organosilicate glass (SiCOH) with two methyl groups to three Si (modelled as Si27C18O45H54), reaction Si-O + HF → Si-F + H-O of one molecule with one Si-O bond, at one 1.63 Å bond picked for a low transition state, with the attacked Si bonded to 3 O and 1 C, and the leaving O to 2 Si at an angle of 134° to the bond by r2SCAN+rVV10 (remark: the glass is a bond-switching model) => calculated E_g(Γ) before the molecule arrives 6.12 eV, calculated E_g (supercell, Γ, pre-reaction complex) 6.07 eV, calculated zone-center band gap of the reacted supercell 6.19 eV
L12 Al3Sc(111) / 4 atomic planes of hcp Ru(0001) / L12 Al3Sc(111) junction, stacking sequence from the bottom, 3:13:3 surface-cell match, coherency strain at most 1.8%, relative azimuthal rotation of close-packed rows between neighbours 16° then 16°, untwinned leads of identical orientation by r2SCAN + Landauer transport (remark: this method missed its lab check on sharp joins of pure metals; an idealized interface) => area-normalized resistance 2.01 fΩ m², R̄ 52.3 %, Landauer G/A 0.2600 ×10¹⁵ S/m²
Cl-covered cubic TaN(100) at a coverage of 2.6 Cl atoms/nm², starting from the clean surface, reaction Cl(g) → Cl(surface), surface unit cell of 0.77 nm² by RPBE//r2SCAN+rVV10 (remark: not checked against measurements; the starting surface has a lower form) => ΔE_r averaged over coverage from 0 to this value -3.74 eV
hexagonal Ge (germanium) (P6_3/mmc), interstitial Na at the I3 (T2) stacking fault on (0001), in the q = +1 charge state by r2SCAN (VASP) (remark: not checked against measurements) => segregation energy at the most favorable site in or next to the fault (negative if bound) 0.016 eV
H loss from cyclo[CH2CH2CH2CH2CH2]* to the surface, giving cyclo[CH2CH2CH2CH2CH]* + H*, on Ru(10-11) by harmonic transition-state theory on optB88-vdW//rev-vdW-DF2 (remark: the same calculation in rev-vdW-DF2 missed its lab check on barriers) => log10 of the rate constant of the forward reaction in s⁻¹ at 200 °C 6.8, log10 of the rate constant of the forward reaction in s⁻¹ at 300 °C 7.7, log10 of the rate constant of the forward reaction in s⁻¹ at 400 °C 8.4, log10 of the reverse rate constant in s⁻¹ at 300 °C, per site at unit coverages 5.6, log10 of the reactive sticking coefficient at 300 °C -1.6
oxygen-doped wurtzite Al0.67Sc0.33N (6.25% of the anion sites) with 2.08% compensating cation vacancies, unstressed single-domain crystal, disorder represented by a single Al31Sc16N45O3 quasirandom cell by r²SCAN (remark: not checked against measurements) => piezoelectric coefficient e33 2.27 C/m², piezoelectric coefficient e31 -0.64 C/m², piezoelectric coefficient e15 -0.23 C/m², piezoelectric stress constant e31,f of a clamped thin film -1.97 C/m²
aqueous conversion of [Zn(H2PO2)(H2O)5]⁺ (octahedral, singlet, ligand bound by 1 O) to [Zn(H2PO2)(H2O)4]⁺ (trigonal bipyramidal, singlet, ligand bound by 1 O), balanced by liquid water; ligand, in any protonation state: hypophosphite by r2SCAN-D4/SMD//B3LYP-D4 with no outer waters (remark: not checked against measurements) => Gibbs energy change under standard-state conditions at 25 °C 11.8 kJ mol⁻¹
a rearranged form of hydroxylated hexagonal La2O3(0001), with OH, after replacing 5.0 OH per nm² by F, 1.20 nm² cell by r2SCAN+rVV10 => number of back bonds broken in the simulation cell 0.0
tetragonal Al4Ca (I4/mmm), Ca on the Al site (CaAl), mult. 4, site sym. 4mm by r2SCAN + dilute-defect thermodynamics (remark: not checked against measurements) => effective formation energy at 300 °C in the stoichiometric crystal 3.47 eV, effective formation energy at 300 °C with 0.2 at.% excess Al 4.44 eV, effective formation energy at 300 °C with 0.2 at.% excess Ca 0.63 eV
reaction RhCp(CO)2* → Rh(CO)2* + (Cp)* on Si-terminated MnP-type RhSi(011) (axes b < a < c) by harmonic transition-state theory on rev-vdW-DF2 (remark: this method missed its lab check on barriers; the saddle is mainly another motion than the bond's breaking) => log10 of the rate constant of the forward reaction in s⁻¹ at 200 °C 8.8, log10 of the rate constant of the forward reaction in s⁻¹ at 300 °C 9.3, log10 of the rate constant of the forward reaction in s⁻¹ at 400 °C 9.7, log10 of the reverse rate constant in s⁻¹ at 300 °C, per site at unit coverages -0.2, log10 of the reactive sticking coefficient at 300 °C 0.0
an extra Ca atom in organosilicate glass (SiCOH) with one methyl group to each Si, Fermi level at mid-gap by HSE06 on r2SCAN geometries (remark: not checked against measurements; the glass is a bond-switching model) => preferred charge state 2 e
the gas-phase reaction Si(GeH3)(OMe)3 → Si(OMe)3 + GeH3 by a collision-limit estimate on r2SCAN-D4//PBE0-D3(BJ) (remark: not checked against measurements) => log10 of an upper bound on the high-pressure rate constant in s⁻¹ at 200 °C -14.8, log10 of an upper bound on the high-pressure rate constant in s⁻¹ at 300 °C -9.0, log10 of an upper bound on the high-pressure rate constant in s⁻¹ at 400 °C -5.0
amorphous mixed oxide of indium, gallium and zinc in the atomic proportions 1:2:1, Zn atom (bonded to 3 O; to 4 O without the defect; 1.59 Å from the defect) at an O vacancy (charge 0; the missing O was bonded to 2 Ga and 1 Zn; nearest metals Zn at 1.6 Å, Ga at 1.6 Å, Ga at 1.6 Å, Ga at 3.1 Å and Ga at 3.3 Å) by LAK on r2SCAN geometries (remark: such values missed their lab check; a learned potential made the glass) => C_Q(⁶⁷Zn) 12.8 MHz
hydroxylated α-cristobalite SiO2(101) (single silanols, 4.9 OH/nm²), Ti atom (bonded to 4 I, and to O of the surface) of intact adsorbed TiI4, adsorbate coverage of 0.61 per nm² by r2SCAN on r2SCAN+rVV10 geometries => net Bader charge of the titanium atom in the ground state 1.72 e, Bader charge of Ti with the core hole (hole charge included) 1.39 e, number of electrons gained by the adsorbate on core-hole formation from Bader analysis, which overestimates the charge transfer 0.10
Ga dangling bond back-bonded to three N atoms near the interface of SiO2 on the polar faces of Al0.25Ga0.75N, 0.6 Å into the Al0.25Ga0.75N from interface 1, the metal face, (0001), of Al0.25Ga0.75N against SiO2, Fermi level at the VBM of Al0.25Ga0.75N, against H2 molecules by HISS (remark: one site in one model; not checked against measurements) => defect formation energy at charge +1, measured from the H-passivated configuration of the site -2.38 eV, defect formation energy at charge 0, measured from the H-passivated configuration of the site 1.19 eV, defect formation energy at charge -1, measured from the H-passivated configuration of the site 5.44 eV
hydroxylated m-ZrO2(-111) with 4.5 bridging OH/nm², tetrakis(dimethylamido)zirconium adsorbed on a full inhibitor layer of bis(dimethylamino)dimethylsilane (bound by SiMe2(NMe2)2 + H* → SiC4H12N* + C2H7N; 2.3 per nm²), 1.33 nm² slab cell, gas phase at 10 Pa by transition-state theory on HSE06-D3(BJ)//r2SCAN+rVV10 (remark: not checked against measurements; the reference layer relaxed to a lower form; with estimated vibrations) => log10(equilibrium coverage) of the molecularly adsorbed species at 250 °C, as a fraction of sites and with reactions neglected -9.2